DFT results

With r2SCAN-D4//ωB97X-D3(BJ), we obtain for gas-phase SnFCl2 fragmenting into SnFCl and atomic chlorine (remark: not checked against measurements) a bond dissociation energy at 0 K of 1.91 eV.
Calculations on the gas-phase dissociation AsH2(OEt) → AsH(OEt) + H with CCSD(T)//ωB97X-D3(BJ) (remark: not checked against measurements) yield a bond dissociation energy at 0 K of 2.99 eV.